Q: What does r²SCAN give for YCoRuGe₂ (#119)?
A: The E_form is -0.6 eV/atom.

Task: estimate the rSCAN result for Fe2NiAl3 (P4/mmm) (remark: doubtful: it includes the strain energy of another functional's geometry).
Answer: E_form -0.3 eV/atom

Q: What does LDA give for Nb4ZnC2As (P-6m2) (remark: doubtful: it includes the strain energy of another functional's geometry)?
A: The E_form is -0.6 eV/atom.

Q: What does revTPSS give for Fe2In (P-3m1) (remark: doubtful: it includes the strain energy of another functional's geometry)?
A: The E_form is 0.2 eV/atom.

Q: What does r²SCAN give for MgAg₂GeTe₄ (#40)?
A: The E_form is -0.3 eV/atom.

Q: What does TM give for Pb2SnHgTe4 (Cmmm) (remark: doubtful: it includes the strain energy of another functional's geometry)?
A: The E_form is -0.2 eV/atom.

Q: What does r²SCAN give for TaCrGe (#189)?
A: The E_form is -0.2 eV/atom.

Q: What does HSE give for SrIn₄As₂ (#12) (remark: doubtful: it includes the strain energy of another functional's geometry)?
A: The E_form is -0.3 eV/atom.